First-principles data

Formula & Space group & Theory & Result \\
\hline
C20H32MnN6O12 & P-1 & r2SCAN+rVV10 & effective hole mass m$_h$ parallel to [1$\bar{1}$0] 9.0 m₀ \\
C$_{12}$H$_{12}$CoN$_{10}$O$_2$ & Aea2 & r2SCAN+rVV10 & m$_h$* (∥ b) 15 m₀; hole mass along the a-axis 26 m₀ \\
cupromolybdite (Cu$_3$Mo$_2$O$_9$) & - & r²SCAN & m$_h$* (∥ b) 7.2 m₀; hole mass along the a-axis 22 m₀; m*$_h$,∥c 46 m₀ \\
ErHP$_4$O$_{12}$ & P2$_1$/c & r²SCAN & hole effective mass at 4° from the c axis 30 m₀; m$_h$* (∥ b) 48 m₀ \\
Li$_5$CrBr$_2$Cl$_6$ & Cmmm & r2SCAN+U & hole mass along the a-axis 0.73 m₀; m$_h$* (∥ b) 6.3 m₀ \\
orthorhombic BaCl2 & Pnma & r2SCAN+rVV10 & m$_h$* (∥ b) 1.9 m₀; hole mass along the a-axis 2.2 m₀; m*$_h$,∥c 4.4 m₀ \\
C$_{12}$H$_{14}$O$_{16}$Zn$_3$ & P$\bar{1}$ & r2SCAN+rVV10 & effective hole mass m$_h$ parallel to [110] 4.5 m₀ \\
AgBO$_2$ & Cc & r²SCAN & m$_h$ at 34° to the (001) plane normal 0.62 m₀; effective hole mass along a direction 34° from the a axis 1.2 m₀; m$_h$* (∥ b) 16 m₀ \\